Task: estimate the PBE result for PbHfBa2O6 (#123) (+1.5% uniaxial strain along [100]).
Answer: energy relative to the unstrained cell 2.200 meV/atom and uniaxial stress, positive in tension 3.099 GPa